First-principles data

Compound, Symmetry, Method, H2 mass uptake (step 1) [%]
Mn5Si3-type Zr5Si3, P63/mcm, r2SCAN, 0.19
Zr4IrGa, I422, r2SCAN, 0.16